Computed values

Calculations on H in an interstitial position in zinc-blende AlP (charge +1, no free-carrier scattering, 1e20 defects/cm³, 300 K, relaxation-time approximation) with PBEsol (partly with r2SCAN force constants) + T-matrix and Boltzmann transport (remark: the same calculation in r2SCAN missed its lab check on dopants that give free carriers; the defect's scattering is probably a little low; rough, as an atom is too loosely held to be harmonic; rough, as it relaxed to another structure than r2SCAN's; that move may be an artifact of one k-point) yield a vibrational frequency below which modes carry 50% of the phonon heat flux of 3.3 THz and a MFP at the 50% point of the phonon thermal conductivity accumulation function of 58 nm.

With r2SCAN + T-matrix and Boltzmann transport, we obtain for F in an interstitial position in α-Al2O3 (space group R-3c) (charge -1, no free-carrier scattering, 1e20 defects/cm³, 300 K, relaxation-time approximation) (remark: this method missed its lab check on dopants that give free carriers; the defect's scattering is probably a little low) a vibrational frequency below which modes carry 50% of the phonon heat flux of 4.3 THz and a MFP at the 50% point of the phonon thermal conductivity accumulation function of 61 nm.

With HSE06 (partly with r2SCAN force constants) + T-matrix and Boltzmann transport, we obtain for a substitutional Fe impurity at the C site in 4H-SiC (4H polytype, quasi-cubic (k) C site, neutral, Fe relaxed off the site, like an interstitial beside a vacancy, 1e20 defects/cm³, 300 K, relaxation-time approximation) (remark: the same calculation in r2SCAN missed its lab check; from a small supercell, whose images affect the defect strongly) a vibrational frequency below which modes carry 50% of the phonon heat flux of 2.4 THz and a MFP at the 50% point of the phonon thermal conductivity accumulation function of 2100 nm.

Calculations on a substitutional Be impurity at the Ga site in ZnInGaO4 (space group R3m) (ordered model, charge -1, no free-carrier scattering, 1e20 defects/cm³, 300 K, relaxation-time approximation) with PBEsol (partly with r2SCAN force constants) + T-matrix and Boltzmann transport (remark: the same calculation in r2SCAN missed its lab check on dopants that give free carriers; the defect's scattering is probably a little low; the real, disordered material conducts heat much less well) yield a vibrational frequency below which modes carry 50% of the phonon heat flux of 1.4 THz and a MFP at the 50% point of the phonon thermal conductivity accumulation function of 240 nm.

Calculations on a substitutional Co impurity at the B site in zinc-blende BP (space group F-43m) (charge +1, 1 unpaired electron, no free-carrier scattering, 1e20 defects/cm³, 300 K, relaxation-time approximation) with HSE06 (partly with r2SCAN force constants) + T-matrix and Boltzmann transport (remark: the same calculation in r2SCAN missed its lab check on dopants that give free carriers; leaves out scattering by the defect's spin or reorientation; rough, as its spin state depends on the k-points) yield a vibrational frequency below which modes carry 50% of the phonon heat flux of 7.0 THz and a MFP at the 50% point of the phonon thermal conductivity accumulation function of 53 nm.

Calculations on Pt on Mg's site in MgO (space group Fm-3m) (charge +2, no free-carrier scattering, 1e20 defects/cm³, 300 K, relaxation-time approximation) with HSE06 (partly with r2SCAN force constants) + T-matrix and Boltzmann transport (remark: the same calculation in r2SCAN missed its lab check on dopants that give free carriers; the defect's scattering is probably a little low) yield a vibrational frequency below which modes carry 50% of the phonon heat flux of 6.9 THz and a MFP at the 50% point of the phonon thermal conductivity accumulation function of 20 nm.

Calculations on interstitial Mg in zinc-blende InP (space group F-43m) (charge +2, no free-carrier scattering, 1e20 defects/cm³, 300 K, relaxation-time approximation) with r2SCAN + T-matrix and Boltzmann transport (remark: this method missed its lab check on dopants that give free carriers; the defect's scattering is probably a little low) yield a vibrational frequency below which modes carry 50% of the phonon heat flux of 1.2 THz and a MFP at the 50% point of the phonon thermal conductivity accumulation function of 660 nm.

Calculations on a substitutional Al impurity at the Ge site in zinc-blende Ge0.5Si0.5 (ordered model, charge -1, no free-carrier scattering, 1e20 defects/cm³, 300 K, relaxation-time approximation) with PBEsol (partly with r2SCAN force constants) + T-matrix and Boltzmann transport (remark: the same calculation in r2SCAN missed its lab check on dopants that give free carriers; the real, disordered material conducts heat much less well) yield a vibrational frequency below which modes carry 50% of the phonon heat flux of 1.7 THz and a MFP at the 50% point of the phonon thermal conductivity accumulation function of 840 nm.

With HSE06 (partly with r2SCAN force constants) + T-matrix and Boltzmann transport, we obtain for a vacancy on N's site in beta-Si3N4 (space group P63/m) (6h N site, charge +1, no free-carrier scattering, 1e20 defects/cm³, 300 K, relaxation-time approximation) (remark: the same calculation in r2SCAN missed its lab check on dopants that give free carriers; the defect's scattering is probably a little low; this method makes the pure crystal's conductivity far too high; a lower structure may have been missed; this charge state may not be the stable one) a vibrational frequency below which modes carry 50% of the phonon heat flux of 4.2 THz and a MFP at the 50% point of the phonon thermal conductivity accumulation function of 130 nm.

Calculations on a substitutional Br impurity at the N site in w-AlN (charge +2, no free-carrier scattering, 1e20 defects/cm³, 300 K, relaxation-time approximation) with r2SCAN + T-matrix and Boltzmann transport (remark: this method missed its lab check on dopants that give free carriers; the defect's scattering is probably a little low) yield a vibrational frequency below which modes carry 50% of the phonon heat flux of 2.9 THz and a MFP at the 50% point of the phonon thermal conductivity accumulation function of 450 nm.

With PBEsol (partly with r2SCAN force constants) + T-matrix and Boltzmann transport, we obtain for O on As's site in cubic BAs (space group F-43m) (charge -1, 2 unpaired electrons, O relaxed off the site, no free-carrier scattering, 1e20 defects/cm³, 300 K, relaxation-time approximation) (remark: the same calculation in r2SCAN missed its lab check on dopants that give free carriers; leaves out scattering by the defect's spin or reorientation; from a small supercell, whose images affect the defect strongly) a vibrational frequency below which modes carry 50% of the phonon heat flux of 1.9 THz and a MFP at the 50% point of the phonon thermal conductivity accumulation function of 550 nm.

Calculations on Au on Zn's site in wurtzite ZnO (space group P63mc) (charge -1, Au relaxed off the site, no free-carrier scattering, 1e20 defects/cm³, 300 K, relaxation-time approximation) with PBEsol (partly with r2SCAN force constants) + T-matrix and Boltzmann transport (remark: the same calculation in r2SCAN missed its lab check on dopants that give free carriers; the defect's scattering is probably a little low) yield a vibrational frequency below which modes carry 50% of the phonon heat flux of 2.3 THz and a MFP at the 50% point of the phonon thermal conductivity accumulation function of 34 nm.

With HSE06 (partly with r2SCAN force constants) + T-matrix and Boltzmann transport, we obtain for Ti on a lattice site in diamond-cubic Ge (space group Fd-3m) (neutral, 1e20 defects/cm³, 300 K, relaxation-time approximation) (remark: the same calculation in r2SCAN missed its lab check; from a small supercell, whose images affect the defect strongly) a vibrational frequency below which modes carry 50% of the phonon heat flux of 1.0 THz and a MFP at the 50% point of the phonon thermal conductivity accumulation function of 600 nm.

Calculations on a substitutional K impurity at the Ga site in zinc-blende GaAs (space group F-43m) (charge -2, K relaxed off the site, no free-carrier scattering, 1e20 defects/cm³, 300 K, relaxation-time approximation) with PBEsol (partly with r2SCAN force constants) + T-matrix and Boltzmann transport (remark: the same calculation in r2SCAN missed its lab check on dopants that give free carriers; the defect's scattering is probably a little low; from a small supercell, whose images affect the defect strongly; rough, as an atom is too loosely held to be harmonic) yield a vibrational frequency below which modes carry 50% of the phonon heat flux of 1.7 THz and a MFP at the 50% point of the phonon thermal conductivity accumulation function of 44 nm.

Calculations on a substitutional Ge impurity at the In site in hexagonal InN (charge +1, no free-carrier scattering, 1e20 defects/cm³, 300 K, relaxation-time approximation) with r2SCAN + T-matrix and Boltzmann transport (remark: this method missed its lab check on dopants that give free carriers; the defect's scattering is probably a little low) yield a vibrational frequency below which modes carry 50% of the phonon heat flux of 1.7 THz and a MFP at the 50% point of the phonon thermal conductivity accumulation function of 390 nm.

With HSE06 (partly with r2SCAN force constants) + T-matrix and Boltzmann transport, we obtain for Fe in an interstitial position in bixbyite In2O3 (charge +3, 5 unpaired electrons, no free-carrier scattering, 1e20 defects/cm³, 300 K, relaxation-time approximation) (remark: the same calculation in r2SCAN missed its lab check on dopants that give free carriers; the defect's scattering is probably a little low; leaves out scattering by the defect's spin or reorientation) a vibrational frequency below which modes carry 50% of the phonon heat flux of 1.2 THz and a MFP at the 50% point of the phonon thermal conductivity accumulation function of 75 nm.

Calculations on Fe in an interstitial position in diamond (C) (charge -1, 1 unpaired electron, no free-carrier scattering, 1e20 defects/cm³, 300 K, relaxation-time approximation) with HSE06 (partly with r2SCAN force constants) + T-matrix and Boltzmann transport (remark: the same calculation in r2SCAN missed its lab check on dopants that give free carriers; leaves out scattering by the defect's spin or reorientation; rough, as its spin state depends on the k-points) yield a vibrational frequency below which modes carry 50% of the phonon heat flux of 7.4 THz and a MFP at the 50% point of the phonon thermal conductivity accumulation function of 150 nm.

Calculations on a substitutional Y impurity at the In site in zinc-blende InAs (neutral, 1e20 defects/cm³, 300 K, relaxation-time approximation) with r2SCAN + T-matrix and Boltzmann transport (remark: this method missed its lab check; the host's gap nearly or wholly closes in this functional) yield a vibrational frequency below which modes carry 50% of the phonon heat flux of 0.96 THz and a MFP at the 50% point of the phonon thermal conductivity accumulation function of 250 nm.

With r2SCAN + T-matrix and Boltzmann transport, we obtain for a substitutional Ta impurity at the B site in BN (space group F-43m) (charge +2, no free-carrier scattering, 1e20 defects/cm³, 300 K, relaxation-time approximation) (remark: this method missed its lab check on dopants that give free carriers; the defect's scattering is probably a little low) a vibrational frequency below which modes carry 50% of the phonon heat flux of 13 THz and a MFP at the 50% point of the phonon thermal conductivity accumulation function of 65 nm.

With PBEsol (partly with r2SCAN force constants) + T-matrix and Boltzmann transport, we obtain for a substitutional N impurity at the O site in wurtzite BeO (neutral, 1 unpaired electron, 1e20 defects/cm³, 300 K, relaxation-time approximation) (remark: the same calculation in r2SCAN missed its lab check; leaves out scattering by the defect's spin or reorientation) a vibrational frequency below which modes carry 50% of the phonon heat flux of 11 THz and a MFP at the 50% point of the phonon thermal conductivity accumulation function of 53 nm.

Calculations on interstitial H in monoclinic HfO2 (space group P21/c) (charge +1, no free-carrier scattering, 1e20 defects/cm³, 300 K, relaxation-time approximation) with HSE06 (partly with r2SCAN force constants) + T-matrix and Boltzmann transport (remark: the same calculation in r2SCAN missed its lab check on dopants that give free carriers; the defect's scattering is probably a little low; the host's anharmonic force constants fit less well than usual) yield a vibrational frequency below which modes carry 50% of the phonon heat flux of 2.3 THz and a MFP at the 50% point of the phonon thermal conductivity accumulation function of 42 nm.